With AM05, we obtain for NaAgTe (F-43m) a bulk modulus of 32 GPa.

With HSE06, we obtain for MgTiIrZn (F-43m) a bulk modulus of 148 GPa.

With EAM (force field), we obtain for CoNi3 (I4/mmm) a bulk modulus of 180 GPa.

Calculations on In4HgSeTe2 (P2/m) with PBEsol yield a bulk modulus of 45 GPa.

With PET-OMat-S (machine-learned potential), we obtain for Ti4CN3 (Pmmm) a bulk modulus of 263 GPa.

Calculations on NiBiIn4 (P4/mmm) with PET-OMat-S (machine-learned potential) yield a bulk modulus of 48 GPa.

With PBEsol, we obtain for MgZrZn (P4/nmm) a bulk modulus of 70 GPa.

With MACE-MPA-0 (machine-learned potential), we obtain for TaVPd2Al2 (P-4m2) a bulk modulus of 115 GPa.

Calculations on MgMn3STe3 (Amm2) with PET-OMat-S (machine-learned potential) (remark: not the ground state) yield a bulk modulus of 41 GPa.

Calculations on Au2AgZn (C2/m) with PBEsol yield a bulk modulus of 142 GPa.

Calculations on Eu2AgMg (Amm2) with PBEsol yield a bulk modulus of 26 GPa.

Calculations on Li2BaTiO4 (I-42m) with MACE-MPA-0 (machine-learned potential) yield a bulk modulus of 71 GPa.

With HSE06, we obtain for ScNi2Pb (Fm-3m) a bulk modulus of 127 GPa.

With PBEsol, we obtain for MgNa2SnSSe3 (Cm) a bulk modulus of 31 GPa.

With MACE-MPA-0+D3(BJ) (machine-learned potential), we obtain for Al4GeAs2Se (I-42m) a bulk modulus of 81 GPa.

Calculations on MgZr2Al (P4/mmm) with BEEF-vdW yield a bulk modulus of 79 GPa.

Calculations on Hg4S2SeTe (Cm) with PBEsol yield a bulk modulus of 48 GPa.

Calculations on TiV3In2C2 (P3m1) with PBEsol yield a bulk modulus of 161 GPa.

With PBEsol, we obtain for Pt4Al3Ge (Pm) a bulk modulus of 156 GPa.

With r2SCAN, we obtain for Hf2NbRh6Zn3 (Immm) a bulk modulus of 208 GPa.

Calculations on BaCaAg2As2 (P-3m1) with PET-MAD-S 1.6 (machine-learned potential) yield a bulk modulus of 54 GPa.

With PET-MAD-S 1.6 (machine-learned potential), we obtain for ZrRhPdAl (F-43m) a bulk modulus of 165 GPa.

Calculations on ZrNbAlGa3 (R3m) with HSE06 yield a bulk modulus of 136 GPa.

Calculations on Cu2GaAlSe4 (I-42m) with vdW-DF-cx yield a bulk modulus of 68 GPa.